Within DFT (PBEsol), ScInSe2 in R-3m (remark: without LO-TO splitting) is found to have an ω_max(Γ) of 273 1/cm.
Within MACE-MPA-0 (machine-learned potential), La3CoBi in I4/mcm (remark: doubtful; without LO-TO splitting) is found to have an ω_max(Γ) of 125 1/cm.
Within DFT (PBEsol), Mg2InN in R-3m (remark: without LO-TO splitting) is found to have an ω_max(Γ) of 487 1/cm.
Mn2AuN in R-3m was studied in DFT (PBEsol) (remark: without LO-TO splitting), where its ω_max(Γ) equals 525 1/cm.
MgMn2F6 in R-3 was studied in MACE-MPA-0 (machine-learned potential) (remark: without LO-TO splitting), where its ω_max(Γ) equals 470 1/cm.
CdZn3S2Se2 in Cm was studied in Stillinger-Weber (force field) (remark: without LO-TO splitting), where its ω_max(Γ) equals 442 1/cm.
BaMg2AgSi in I4mm was studied in PET-OMat-S (machine-learned potential) (remark: without LO-TO splitting), where its ω_max(Γ) equals 254 1/cm.
Within DFT (PBEsol), Ir3Si2 in P-3m1 (remark: without LO-TO splitting) is found to have an ω_max(Γ) of 390 1/cm.
BaAu2Ga2 in I4/mmm was studied in DFT (PBEsol) (remark: without LO-TO splitting), where its ω_max(Γ) equals 166 1/cm.
Within MACE-MPA-0 (machine-learned potential), Ni6SnTeSe in I4mm (remark: without LO-TO splitting) is found to have an ω_max(Γ) of 236 1/cm.
WSb2S in C2/m was studied in DFT (PBEsol) (remark: without LO-TO splitting), where its ω_max(Γ) equals 427 1/cm.
Within PET-OMAD-S (machine-learned potential), HfSnS3Se in Imm2 (remark: without LO-TO splitting) is found to have an ω_max(Γ) of 319 1/cm.